Computed values

- reaction of gaseous Pt(CH₃)₂(cod) with GeH₄ to give PtH(CH₃)(cod) and GeH₃CH₃, cod: 1,5-cyclooctadiene: ωB97M-V//ωB97X-D3(BJ) (remark: not checked against measurements) H(TS) − ΣH(isolated starting reactants) at 298 K for step 1 of 2 on the singlet path 57.4 kJ mol⁻¹
- gas-phase oxygen atom transfer (OAT) reaction of RhCl(PF₃)₂ with N₂O forming RhOCl(PF₃)₂ and N₂: PBE0-D3(BJ)//ωB97X-D3(BJ) (remark: the same calculation in ωB97M-V missed its lab check on activation energies; a lower saddle may exist; part of the path wasn't followed, so the barrier may be higher; a far lower saddle may exist) relative enthalpy of the transition state at 298 K with respect to the separated reactants, triplet pathway 159.6 kJ mol⁻¹
- gas-phase oxidative addition Ir(EtCp)(CO) + SiH2Cl2 → IrH(SiHCl2)(EtCp)(CO): PBE0-D3(BJ)//ωB97X-D3(BJ) (remark: the same calculation in ωB97M-V missed its lab check on activation energies; part of the path wasn't followed, so the barrier may be higher; a lower saddle may exist; strong spin-orbit coupling is left out) relative enthalpy of the transition state at 298 K with respect to the separated reactants, triplet pathway -24.4 kJ mol⁻¹
- gas-phase reaction Hf(CH3)2Cp2 + SiCl(OSiH3)3 → Hf(CH3)2CpCl + Si(OSiH3)3(cyclo[CHCHCHCHCH]), second reactant: a molecular model of a chloride; surface modeled: silica: PW6B95-D3(BJ)//ωB97X-D3(BJ) (remark: not checked against measurements) H(TS) − ΣH(isolated starting reactants) at 298 K for step 2 of 2 on the singlet path 130.6 kJ mol⁻¹
- homogeneous gas reaction in which W(CH₃)₆ and Zn(C₂H₅)₂ swap ligands to yield W(C₂H₅)(CH₃)₅ and Zn(C₂H₅)(CH₃): r2SCAN-D4//ωB97X-D3(BJ) (remark: not checked against measurements) H(TS) − ΣH(isolated starting reactants) at 298 K for step 1 of 2 on the singlet path 1.4 kJ mol⁻¹
- gas-phase reaction of Hf(N(CH₃)₂)4 with SiH₂Cl₂ to form Hf(N(CH₃)₂)3(SiHCl₂) and HN(CH₃)₂: ωB97M-V//ωB97X-D3(BJ) (remark: not checked against measurements; part of the path wasn't followed, so the barrier may be higher) H(TS) − ΣH(isolated starting reactants) at 298 K for step 2 of 2 on the singlet path 27.9 kJ mol⁻¹
- the gas-phase protolysis Ta(OH)3I2 + H2O → Ta(OH)4I + HI: r2SCAN-D4//ωB97X-D3(BJ) (remark: the same calculation in ωB97M-V missed its lab check on activation energies) H(TS) − ΣH(isolated starting reactants) at 298 K for step 1 of 2 on the singlet path -27.2 kJ mol⁻¹
- insertion channel of the gas-phase GeH₂ + SiH₂I₂ reaction leading to GeH₃SiHI₂: CCSD(T)//ωB97X-D3(BJ) (remark: the same calculation in ωB97M-V missed its lab check on activation energies; part of the path wasn't followed, so the barrier may be higher; its basis overbinds saddles with such heavy atoms, so the barrier is probably too low) Δ‡H at 298 K referenced to the separated reactants (singlet reaction path) -28.6 kJ mol⁻¹